DFT results

We ran rev-vdW-DF2 on the O penetration TS at CoSi₂(110) (Co/Si-terminated) (Γ_O = 9.9 nm⁻² (8 atoms per cell), only the most weakly bound adatom displaced, between the most stable site 0–2.15 Å deep and the most stable site 2.15–4.3 Å deep) and found that its lower of the two O vibrational frequencies perpendicular to the path (host atoms fixed) is 374 1/cm and its O vibrational frequency (higher of two transverse modes, frozen lattice) is 669 1/cm.